Calculated properties

## ZnVO$_3$ (space group P$\bar{1}$, no. 2)
MS1 results
remark: doubtful: it includes the strain energy of another functional's geometry
formation energy per atom: -2.02 eV atom⁻¹

## Mg$_7$In (space group P$\bar{6}$m2, no. 187)
DFT-HSE06 results
formation energy per atom: -0.04 eV atom⁻¹

## Ba3In2O4S2 (space group I4/mmm)
DFT-PBEsol results
formation energy per atom: -1.99 eV atom⁻¹

## Nb$_5$TiC$_6$ (space group C2/m, no. 12)
BEEF-vdW results
remark: doubtful: it includes the strain energy of another functional's geometry
formation energy per atom: -0.66 eV atom⁻¹

## BaSnS$_3$ (space group Pnma, no. 62)
MS0 results
remark: doubtful: it includes the strain energy of another functional's geometry
formation energy per atom: -1.25 eV atom⁻¹

## SnTaVS6 (space group Cm)
rev-vdW-DF2 results
formation energy per atom: -0.87 eV atom⁻¹

## FrCsMn$_2$Br$_6$ (space group P$\bar{6}$m2, no. 187)
DFT-r2SCAN results
remark: not the ground state
formation energy per atom: -1.73 eV atom⁻¹

## ordered In$_{0.25}$Ga$_{0.75}$Se (space group Pm$\bar{3}$m, no. 221)
MACE-MPA-0 (machine-learned potential) results
formation energy per atom: -0.40 eV atom⁻¹

## Y$_4$Sb$_3$Bi (space group I4/mmm, no. 139)
DFT-PBEsol results
formation energy per atom: -1.14 eV atom⁻¹

## BaSrNiSbO$_6$ (space group F$\bar{4}$3m, no. 216)
DFT-PBEsol results
formation energy per atom: -1.98 eV atom⁻¹

## ordered LiBr$_{0.5}$I$_{0.5}$ (space group I$\bar{4}$2d, no. 122)
SevenNet-l3i5 (machine-learned potential) results
formation energy per atom: -1.47 eV atom⁻¹

## Pd$_5$Sn (space group C2/m, no. 12)
MS1 results
remark: doubtful: it includes the strain energy of another functional's geometry
formation energy per atom: -0.38 eV atom⁻¹

## CsRbHCl (space group R3m, no. 160)
PBEsol+D3(BJ) results
formation energy per atom: -1.34 eV atom⁻¹

## CuAlSeTe (space group Cc, no. 9)
PET-OMat-S (machine-learned potential) results
formation energy per atom: -0.47 eV atom⁻¹

## ordered AlP$_{0.6}$As$_{0.4}$ (space group Cm, no. 8)
DFT-r2SCAN results
formation energy per atom: -0.70 eV atom⁻¹

## Sr$_2$CaGa$_2$Ge$_2$ (space group Immm, no. 71)
r²SCAN-L results
remark: doubtful: it includes the strain energy of another functional's geometry
formation energy per atom: -0.64 eV atom⁻¹